Calculated properties

r²SCAN+rVV10 predicts that trigonal Ba$_{2}$SrBeO$_{4}$ in P$\bar{3}$c1 has a formation energy per atom of -2.95 eV/atom.

r²SCAN gives rhombohedral WPt in R$\bar{3}$m a formation energy per atom of -0.02 eV/atom.

r²SCAN predicts that SnHPO3 in C2/m has a formation energy per atom of -1.61 eV/atom.

r²SCAN predicts that tetragonal CuGa$_{4}$As$_{3}$S$_{2}$ in I$\bar{4}$m2 has a formation energy per atom of -0.53 eV/atom.

r²SCAN predicts that La3Co4Si2B2Br in Amm2 has a formation energy per atom of -0.71 eV/atom.

r²SCAN+rVV10 gives monoclinic Cu$_{4}$Ga$_{3}$BTe$_{8}$ in C2 a formation energy per atom of -0.19 eV/atom.

r²SCAN predicts that Y2AlN3 in C2/c has a formation energy per atom of -1.71 eV/atom.

r²SCAN predicts that tetragonal Pb$_{2}$ZrTiO$_{6}$ in I4mm has a formation energy per atom of -2.61 eV/atom.

HSE gives monoclinic Mg$_{3}$Sc$_{2}$O$_{6}$ in C2/m a formation energy per atom of -3.15 eV/atom.

r²SCAN+rVV10 gives PdBa₂I₂ in P3̄m1 a formation energy per atom of -1.30 eV/atom.

r²SCAN predicts that triclinic CaMg$_{3}$(TeO$_{3}$)$_{4}$ in P$\bar{1}$ has a formation energy per atom of -1.90 eV/atom.

r²SCAN predicts that rhombohedral HfTi$_{2}$VO$_{6}$ in R3 has a formation energy per atom of -3.10 eV/atom.

r²SCAN gives hexagonal CsC$_{8}$ in P6$_{2}$22 a formation energy per atom of -0.08 eV/atom. Experimentally, CsC8 (phase not stated) has a formation enthalpy of -84.5 kJ/mol (from graphite and excess metal).

r²SCAN+rVV10 predicts that tetragonal ZnIn$_{2}$GeP$_{4}$ in I$\bar{4}$2m has a formation energy per atom of -0.29 eV/atom.

r²SCAN+rVV10 gives Cs2MoTeF12 in P1 a formation energy per atom of -2.75 eV/atom.

HSEsol predicts that chalcopyrite AgAlTe$_{2}$ has a formation energy per atom of -0.47 eV/atom.